GGA-PBEsol predicts that Sn4SbP2 (space group R-3m, no. 166) has a second-order elastic constant C33 of 80.71 GPa, a second-order elastic constant C44 of 43.67 GPa, a ν_VRH of 0.288, a longitudinal sound speed in the polycrystalline material of 3.851 km/s, a vt (polycrystal) of 2.103 km/s and a ΘD (elastic) of 240.3 K.
GGA-PBEsol predicts that Sc3Ru3Ge2Si (space group P-62m, no. 189) has a second-order elastic constant C33 of 215.8 GPa, a second-order elastic constant C44 of 118.6 GPa, a ν_VRH of 0.254, a longitudinal sound speed in the polycrystalline material of 6.348 km/s, a vt (polycrystal) of 3.647 km/s and a ΘD (elastic) of 484.3 K.
GGA-PBEsol predicts that Hf3Zr3GaBi2 (space group P-62m, no. 189) has a second-order elastic constant C33 of 149.8 GPa, a second-order elastic constant C44 of 67.80 GPa, a ν_VRH of 0.289, a longitudinal sound speed in the polycrystalline material of 4.172 km/s, a vt (polycrystal) of 2.273 km/s and a ΘD (elastic) of 270.5 K.
GGA-PBEsol predicts that Ra2TeF2 (space group I4/mmm) has a second-order elastic constant C33 of 59.97 GPa, a second-order elastic constant C44 of 18.34 GPa, a ν_VRH of 0.290, a longitudinal sound speed in the polycrystalline material of 3.004 km/s, a vt (polycrystal) of 1.632 km/s and a ΘD (elastic) of 178.5 K.
GGA-PBEsol gives Ir2PtAl3 (space group P4/mmm) a second-order elastic constant C33 of 274.7 GPa, a second-order elastic constant C44 of 107.0 GPa, a ν_VRH of 0.309, a longitudinal sound speed in the polycrystalline material of 5.211 km/s, a vt (polycrystal) of 2.737 km/s and a ΘD (elastic) of 380.4 K.
r²SCAN predicts that Ta3Si2 (space group P4/mbm, no. 127) has a second-order elastic constant C33 of 328.4 GPa, a second-order elastic constant C44 of 147.1 GPa, a ν_VRH of 0.264, a longitudinal sound speed in the polycrystalline material of 5.554 km/s, a vt (polycrystal) of 3.146 km/s and a ΘD (elastic) of 416.4 K.
GGA-PBEsol gives W2Mo4C5Si (space group P3m1, no. 156) a second-order elastic constant C33 of 710.2 GPa, a second-order elastic constant C44 of 256.5 GPa and a ν_VRH of 0.243.
r²SCAN predicts that BeGeAs2 (space group I-42d) has a second-order elastic constant C33 of 136.9 GPa, a second-order elastic constant C44 of 70.21 GPa, a ν_VRH of 0.200, a longitudinal sound speed in the polycrystalline material of 5.648 km/s, a vt (polycrystal) of 3.460 km/s and a ΘD (elastic) of 420.3 K.
SOGGA gives Zr2SiGeO8 (space group I-4m2) a second-order elastic constant C33 of 450.4 GPa, a second-order elastic constant C44 of 91.46 GPa, a ν_VRH of 0.312, a longitudinal sound speed in the polycrystalline material of 8.178 km/s, a vt (polycrystal) of 4.276 km/s and a ΘD (elastic) of 634.9 K.
GGA-PBEsol gives Sc4RhGa3 (space group P4/mmm, no. 123) a second-order elastic constant C33 of 117.3 GPa, a second-order elastic constant C44 of 67.95 GPa and a ν_VRH of 0.322.
r²SCAN predicts that Ca2AuGa (space group P4/mmm, no. 123) has a second-order elastic constant C33 of 59.15 GPa, a second-order elastic constant C44 of 35.21 GPa, a ν_VRH of 0.282, a longitudinal sound speed in the polycrystalline material of 3.653 km/s, a vt (polycrystal) of 2.012 km/s and a ΘD (elastic) of 231.5 K.
GGA-PBEsol predicts that Ni4CuAl5 (space group P4/mmm, no. 123) has a second-order elastic constant C33 of 208.7 GPa, a second-order elastic constant C44 of 123.9 GPa, a ν_VRH of 0.309, a longitudinal sound speed in the polycrystalline material of 6.584 km/s, a vt (polycrystal) of 3.461 km/s and a ΘD (elastic) of 504.3 K.
GGA-PBEsol gives ZrTaCSn (space group P-3m1) a second-order elastic constant C33 of 265.9 GPa, a second-order elastic constant C44 of 115.1 GPa, a ν_VRH of 0.263, a longitudinal sound speed in the polycrystalline material of 5.211 km/s, a vt (polycrystal) of 2.954 km/s and a ΘD (elastic) of 384.9 K.
HSE predicts that silver(II) oxide (space group P42/mmc, no. 131) has a second-order elastic constant C33 of 219.5 GPa, a second-order elastic constant C44 of 5.88 GPa and a ν_VRH of 0.467.
GGA-PBEsol gives Sc4Pt2AgZn (space group R-3m, no. 166) a second-order elastic constant C33 of 189.2 GPa, a second-order elastic constant C44 of 36.09 GPa, a ν_VRH of 0.348, a longitudinal sound speed in the polycrystalline material of 4.491 km/s, a vt (polycrystal) of 2.169 km/s and a ΘD (elastic) of 277.8 K.
GGA-PBEsol predicts that Sc3NiZn2 (space group P4/mmm, no. 123) has a second-order elastic constant C33 of 121.5 GPa, a second-order elastic constant C44 of 59.01 GPa, a ν_VRH of 0.300, a longitudinal sound speed in the polycrystalline material of 5.349 km/s, a vt (polycrystal) of 2.858 km/s and a ΘD (elastic) of 369.6 K.